Computed values

We ran PET-OMAD-S (machine-learned potential) on In2GaBSb3P (space group Pmm2) and found that its bulk modulus is 59 GPa.

We ran MACE-MPA-0 (machine-learned potential) on Ga2Co (space group P4/mmm, No. 123) and found that its elastic Debye temperature is 397.8 K.

We ran DFT-HSE06 on stannite-type CdCu2SiTe4 ((001) biaxial strain, ε = +0.5%) and found that its lattice constant a is 6.195 Å, its lattice constant c is 11.83 Å, its density is 5.691 g/cm³, its mean distance to the nearest neighbour is 2.594 Å, its shortest distance from Si to its first shell of neighbours is 2.540 Å and its longest distance from Si to its first shell of neighbours is 2.540 Å. As measured, unstrained CdCu2SiTe4 (stannite, I-42m) has a = 6.11, c = 11.811 Å (300 K). As measured, unstrained CdCu2SiTe4 (tetragonal, I-42m) has a density of 5.8811 g/cm³ (calculated from X-ray cell).

We ran DFT-PBEsol on Hg2Au2YMg (space group P-3m1, No. 164) and found that its elastic constant C33 is 106.2 GPa, its elastic constant C44 is 13.45 GPa, its Poisson's ratio (Hill average) is 0.407, its longitudinal speed of sound in a polycrystal is 3.036 km/s, its transverse speed of sound in a polycrystal is 1.204 km/s and its elastic Debye temperature is 147.9 K.